rev-vdW-DF2 gives CH3OH* → CH3O* + H* on Ru(0001) precovered with 1.3 dmbd nm⁻² (1.59 nm² cell, dmbd: 2,3-dimethylbutadiene) a d(O–H) at the transition state for the bond being cleaved of 1.40 Å, an abs(ν_imag) at the TS, rigid slab of 1168 cm^-1, a net Bader charge on the adsorbate in the activated complex of -0.40 e and a zero-point vibrational energy correction to the forward reaction barrier of -0.23 eV. rev-vdW-DF2 predicts that the reaction H2O* → OH* + H* on Ir(111) precovered with 1.9 hfac per nm² (1.61 nm² cell, hfac: hexafluoroacetylacetonate) (remark: the layer rearranges into a higher form than its reference, and a lower one may exist) has a d(O–H) at the transition state for the bond being cleaved of 1.46 Å, an abs(ν_imag) at the TS, rigid slab of 1019 cm^-1, a net Bader charge on the adsorbate in the activated complex of -0.15 e and a zero-point vibrational energy correction to the forward reaction barrier of -0.19 eV.